Simulation summary

| Formula | Method | Depth of the first electron [eV] | Optical depth of the first electron [eV] | Correlation energy U [eV] |
|---|---|---|---|---|
| fourfold-coordinated vacancy adjacent to Nb and Sr in HfO2 at Δμ(O) = −1.8 eV | VASP (HSE06 single points, Freysoldt) | 2.27 | 3.44 | 0.563 |